Computed values

hafnium zirconate [Pc], (Sc_Hf–Vac_O) defect complex, 2Hf+1Zr-coordinated O site (mean 2.11 Å), net spin polarization 1 μB in the +2 charge state and 0 μB in the +1 charge state
functional: HISS
remark: the host itself traps this carrier about as well; this method missed its lab check
(2+/+) charge transition level above the VBM: 0.95 eV
(2+/+) charge transition level below the CBM: 5.55 eV

4H-SiC [P63mc], Ca on Si's site, 4H polytype, charge 0, spin 1, on the quasi-cubic site of Si, about Cs symmetry, nucleus: Si with 4 C at 1.86 to 1.91 Å, 1.86 Å from the atom with the most spin, mean of 4 alike
functional: HSE
Voronoi atomic spin population ρ: 0.003 electrons
net s-electron spin within the atom's projector augmented-wave sphere: -0.003 electrons
integrated p spin density inside the atomic PAW sphere: -0.009 electrons
d contribution to the site's PAW-sphere spin magnetisation: 0.010 electrons

beryllium selenide [F-43m], stretched along [111], otherwise unconstrained
functional: HSE06 on r2SCAN geometries
remark: on a coarse k-mesh that may miss the band edges
bandgap at the r2SCAN peak stress: 3.42 eV

reaction Al(C2H5)(dmap)* → Al(dmap)* + C2H5* on Al-terminated NiAl(100), dmap: 1-dimethylamino-2-propoxide
functional: harmonic transition-state theory on r2SCAN+rVV10//rev-vdW-DF2
remark: the same calculation in rev-vdW-DF2 missed its lab check on barriers; the barrier may be far too high, as the path may not begin at the reactant's lowest pose; no saddle, as the path falls straight to the products
log10 of the forward rate coefficient in s⁻¹ at 200 °C: 9.8
log10 of the forward rate coefficient in s⁻¹ at 300 °C: 10.2
log10 of the forward rate coefficient in s⁻¹ at 400 °C: 10.5
300 °C reverse rate constant per site at unit coverages, log10(k/s⁻¹): 6.9

amorphous In-Zn oxide (In:Zn = 1:2), O atom (bonded to 1 In and 3 Zn; 2.93 Å from the defect) at interstitial H (charge -1; as H on metal; nearest metals Zn at 1.8 Å, In at 1.9 Å, In at 2.3 Å, Zn at 2.8 Å and Zn at 3.2 Å)
functional: LAK on r2SCAN geometries
remark: such values missed their lab check; a learned potential made the glass; usually not the lowest form at this charge; includes a lasting rearrangement of the glass; the sign means little, as η is near 1
electric quadrupole coupling constant C_Q of the O-17 nucleus: -1.17 MHz

inward diffusion of H at the Sc-terminated ScSi(010) surface, axes c < a < b, the most weakly bound atom of an adsorbed layer of 10.3 H atoms/nm² (6 per cell), with the others left on the surface, from its most stable site on the surface to that up to 2.15 Å deep, no tunneling
functional: rev-vdW-DF2 + harmonic transition-state theory
remark: not checked against measurements
decimal logarithm of the rate constant k in reciprocal seconds at 200 °C: 2.4
decimal logarithm of the rate constant k in reciprocal seconds at 300 °C: 4.2
decimal logarithm of the rate constant k in reciprocal seconds at 400 °C: 5.6

gaseous SnF2, name: tin difluoride
functional: binary-encounter-Bethe (BEB) theory on G0W0 levels//ωB97X-D3(BJ)
remark: this method missed its lab check
total electron ionization (EI) cross-section maximum: 5.94 Å²

titanium [P6_3/mmc], freestanding 1.11-nm-thick (10-11)-oriented thin film, thickness 10 atomic layers, two Ti-terminated surfaces, each cut 0.37 Å above the underlying layer, T = 300 K, I ∥ [11-2-3]
functional: r²SCAN
remark: not checked against measurements; magnetic here, unlike the bulk, perhaps spuriously; functionals differ widely on its moments
G_ball/W: 3.31 G₀/nm
ballistic electrical conductance divided by cross-section area: 0.230 ×10¹⁵ S/m²
specific ballistic conductance (G/A) divided by its bulk value: 0.344
electrical conductivity normalized to the bulk value for the same constant relaxation time: 0.161
ballistic conductance fraction max(G↑, G↓)/(G↑ + G↓): 50 %

cubic yttrium sesquioxide [Ia-3], (F_O–Zr_Y) defect complex, charge -1, spin 1/2, on the Y site with 6 O at a mean 2.28 Å, about C1 symmetry, nucleus: Y with 6 O at 2.23 to 2.36 Å, 3.76 Å from the atom with the most spin
functional: HSE
Voronoi atomic spin population ρ: 0.117 electrons
net s-electron spin within the atom's projector augmented-wave sphere: 0.004 electrons
integrated p spin density inside the atomic PAW sphere: 0.018 electrons
d contribution to the site's PAW-sphere spin magnetisation: 0.054 electrons
f-projected spin magnetization within the atom's PAW sphere: 0.004 electrons

diamond cubic elemental silicon [Fd-3m], (Zn_Si–Co_i) defect complex, charge -1, spin 1, about C3v symmetry, nucleus: Si with 3 Si at 2.34 Å, 1 Zn at 2.43 Å and 1 Co at 2.65 Å, 2.65 Å from the atom with the most spin, mean of 3 alike
functional: HSE
remark: the isotropic part lacks core polarization
isotropic hyperfine interaction with the ²⁹Si nucleus: -20.3 MHz
²⁹Si anisotropic hyperfine parameter b (with A∥ = a + 2b): -1.05 MHz

elementary step SiH2I2* → SiH2I* + I* on Mo3Si(110) (Si termination) with PF3 pre-adsorbed at 3.7 per nm², cell cross-section 1.35 nm^2
functional: optB88-vdW//rev-vdW-DF2
remark: the same calculation in rev-vdW-DF2 missed its lab check on clean surfaces' barriers; the layer rearranges into a higher form than its reference, and a lower one may exist; only an estimate, as no saddle converged
reaction barrier measured from the adsorbed reactant: 0.05 eV
reverse activation barrier from the separately adsorbed products: 0.60 eV
transition-state level on the energy profile, with the gas-phase reactant as zero: -0.92 eV
ΔEa,app (covered − clean), with gas-phase reference states: 0.67 eV

Ti replacing Si at the coincidence heterointerface of the tetragonal polymorph of WSi2, (110) face, and the Ta-terminated (0001) face of WC-prototype TaN, most stable solute position, Γ = 1/0.71 atoms/nm², 4:9 interface supercell, twisted by 0.2°, TaN lattice strained 3.1% and 2.3%
functional: r²SCAN
remark: an idealized interface, with no sites tried inside the TaN
distance from the Ti solute to the nearest Si atom: 2.51 Å
distance from the Ti solute to the nearest W atom: 2.67 Å
distance from the Ti solute to the nearest Ta atom: 2.70 Å
Bader charge on the Ti solute atom: 1.21 e
Hirshfeld magnetic moment of the titanium solute: 0.00 μ_B
V_Vor(Ti solute): 14.8 Å³